First-principles data

Crystal & Symmetry & Functional & Lowest optical phonon at Γ (negative if imaginary) by a learned potential [cm⁻¹] & Highest phonon at Γ without the LO shift by a learned potential [cm⁻¹] & Lowest phonon among the waves that double the cell (negative if imaginary) by a learned potential [cm⁻¹] & Most imaginary phonon (negative, or 0 if there is none) by a learned potential [cm⁻¹] & Top of the phonon spectrum by a learned potential [cm⁻¹] & Mean phonon frequency by a learned potential [cm⁻¹] \\
\hline
cubic PtPb$_2$ & Pa-3 & a learned potential, harmonic, on a structure that the potential relaxed and DFT didn't & 26 & 143 & 22 & 0 & 143 & 83 \\